Computed values

α-GaN, V(Ga)–V(N) complex, charge +2, spin 1, about Cs symmetry, nucleus: Ga with 4 N at 1.89 to 1.98 Å, 3.29 Å from the atom with the most spin, mean of 2 alike by DD-PBE0 on HSE06 geometries (remark: the isotropic part lacks core polarization) -> isotropic hf interaction constant a of ⁶⁹Ga -12.3 MHz, ⁶⁹Ga anisotropic hyperfine parameter b (A∥ = a + 2b) 0.41 MHz